First-principles data

At the DLPNO-CCSD(T)/CBS//B3LYP-D4 plus ωB97M-V/SMD solvation level, the aqueous cleavage of the P-O bond of [P(O)(OH)2-OP(O)2(OH)]⁻ by water (3 further explicit waters, in pure water, an alternative to the lowest path found, dissociative path) (remark: this method missed its lab check; rough, as a constrained structure stands in for a saddle) shows a ΔG‡ at 25 °C (maximum rise in G from the reactants or any prior minimum) of 118.9 kJ mol⁻¹.

At the ωB97M-V/SMD//B3LYP-D4 level, the aqueous cleavage of the Al-O bond of [C2H8AlO8]⁺ (SMILES O=C1[O][Al+:1](<-[OH2])(<-[OH2])(<-[OH2])(<-[OH2:2])[O]C1=O, between its mapped atoms) by water (3 further explicit waters, in pure water, water exchange) (remark: this method missed its lab check; ωB97M-V's barriers on metals are below measured ones) shows a ΔG‡ at 25 °C (maximum rise in G from the reactants or any prior minimum) of 37.8 kJ mol⁻¹ and a per-bond log10 TST rate (rate in s⁻¹) in water alone at T = 25 °C of 6.2.

According to r2SCAN-D4/SMD//B3LYP-D4, the cleavage of the Si–O bond by HCl in water for the Si(OSiH3)2F-OSiH3 cluster model of SiO2 (with 3 extra water molecules treated explicitly, 1 mol L⁻¹ preassembled etchant, via an associative pathway) (remark: this method missed its lab check) has a ΔG‡ at 25 °C (maximum rise in G from the reactants or any prior minimum) of 100.0 kJ mol⁻¹ and a lg(k/s⁻¹) per bond from Eyring theory at 25 °C and c(preassociated etchant) = 1 mol/L of -4.7.

According to LC-ωPBE-D3(BJ)/SMD//B3LYP-D4, Ge-H bond cleavage in GeH(SiH3)2-H (SiGe cluster model) by aqueous OH⁻ (adduct-free direct pathway, 1 M etchant, 3 added explicit waters) (remark: this method missed its lab check; ωB97M-V's barriers for Ge and SiGe are far above those from measured etch rates) has a ΔG‡ at 25 °C (maximum rise in G from the reactants or any prior minimum) of 129.9 kJ mol⁻¹ and a log10 of the pseudo-first-order Eyring rate constant per bond in s⁻¹ at 25 °C and 1 mol/L etchant of -10.0.

At the PBE0-D3(BJ)/SMD//B3LYP-D4 level, the cleavage of the Si–N bond of the silicon nitride cluster model SiF3-NH2 by HF in aqueous solution (plus 3 explicit H2O, etchant conc. 1 M, proceeding associatively on a path other than the lowest found) (remark: this method missed its lab check; a structure keeps a stray imaginary mode; ωB97M-V's Si-N barriers are far below those from measured etch rates) shows a ΔG‡ at 25 °C (maximum rise in G from the reactants or any prior minimum) of 71.6 kJ mol⁻¹.

At the r2SCAN-D4/SMD//B3LYP-D4 level, Si-Si scission by OH⁻(aq) (Si model cluster: Si(OH)3-SiH3) (1 further explicit water, etchant at 1 mol/L, associative path) (remark: this method missed its lab check; with so few waters the separated reactants lie too high, so the etchant seems too reactive) shows a ΔG‡ at 25 °C (maximum rise in G from the reactants or any prior minimum) of 48.2 kJ mol⁻¹ and a log10 of the pseudo-first-order Eyring rate constant per bond in s⁻¹ at 25 °C and 1 mol/L etchant of 4.3.

According to ωB97M-V/C-PCM//B3LYP-D4, the aqueous oxidation of the Si-Ge bond of Si(GeH3)2(OH)-GeH3 (a cluster model of SiGe) by peracetic acid (3 further explicit waters, etchant at 1 mol/L, an alternative to the lowest path found, one-step oxidation) (remark: this method missed its lab check; ωB97M-V's barriers for Ge and SiGe are far above those from measured etch rates) has a ΔG‡ at 25 °C (maximum rise in G from the reactants or any prior minimum) of 109.3 kJ mol⁻¹.

According to LC-ωPBE-D3(BJ)/SMD//B3LYP-D4, Si-F hydrolysis (aq., NH3-assisted, Si(SiH3)3-F cluster for post-halogen-etch Si) (with 3 extra explicit water molecules and 1 M etchant, via an associative route) (remark: this method missed its lab check) has a ΔG‡ at 25 °C (maximum rise in G from the reactants or any prior minimum) of 33.8 kJ mol⁻¹ and a log10 of the pseudo-first-order Eyring rate constant per bond in s⁻¹ at 25 °C and 1 mol/L etchant of 6.9.

At the ωB97M-V/C-PCM//B3LYP-D4 level, the aqueous-phase hydrolysis of the Si-Ge linkage by water in the Si(GeH3)3-GeH3 cluster representing SiGe (3 additional explicit water molecules, pure water, direct pathway without an adduct) (remark: this method missed its lab check; rough, as its top isn't a saddle; ωB97M-V's barriers for Ge and SiGe are far above those from measured etch rates) shows a ΔG‡ at 25 °C (maximum rise in G from the reactants or any prior minimum) of 164.9 kJ mol⁻¹ and a per-bond log10 TST rate (rate in s⁻¹) in water alone at T = 25 °C of -16.1.

At the LC-ωPBE-D3(BJ)/SMD//B3LYP-D4 level, the aqueous cleavage of the Si-N bond of Si(NH2)2-NH in the ring Si(NH2)2NH(SiH2NH) (a cluster model of silicon nitride) by water (3 further explicit waters, in pure water, a second alternative to the lowest path found, associative path) (remark: this method missed its lab check; ωB97M-V's Si-N barriers are far below those from measured etch rates) shows a ΔG‡ at 25 °C (maximum rise in G from the reactants or any prior minimum) of 66.2 kJ mol⁻¹.

According to PBE0-D3(BJ)/SMD//B3LYP-D4, the aqueous cleavage of the Si-N bond of Si(SiH3)(NH2)2-NHSiH3 (a cluster model of silicon-rich nitride) by water (helped by H3PO4) (plus 3 explicit H2O, etchant conc. 1 M, proceeding associatively on a path other than the lowest found) (remark: this method missed its lab check; ωB97M-V's Si-N barriers are far below those from measured etch rates) has a ΔG‡ at 25 °C (maximum rise in G from the reactants or any prior minimum) of 66.9 kJ mol⁻¹.

At the ωB97M-V/SMD//B3LYP-D4 level, the reaction in which H2O2 keeps its own O–O bond while splitting the Al–O bond of Al(OH)2(H2O)–OSi(OH)3 (a cluster model of aluminum silicate) in water (with 3 extra explicit water molecules and 1 M etchant, route where the new group first attaches to the metal) (remark: this method missed its lab check; the metal has fewer neighbors than in many solids, so may react far more easily than its film; the metal may hold too few waters; ωB97M-V's barriers on metals are below measured ones; forms with a further bridge, which can be much lower, were left out) shows a ΔG‡ at 25 °C (maximum rise in G from the reactants or any prior minimum) of 57.4 kJ mol⁻¹ and a log10 of the pseudo-first-order Eyring rate constant per bond in s⁻¹ at 25 °C and 1 mol/L etchant of 2.7.